Computed values

Crystal	Space group	Functional	ΔH_f [eV/atom]
CoReO4Br	P6_3mc	DFT (r2SCAN)	-1.41
CaBe2N2	I4/mcm	r2SCAN+rVV10	-1.29
ScSn2NbO6	R3m	r2SCAN+rVV10	-2.51
full-Heusler Ru2TiGe	-	DFT (r2SCAN)	-0.76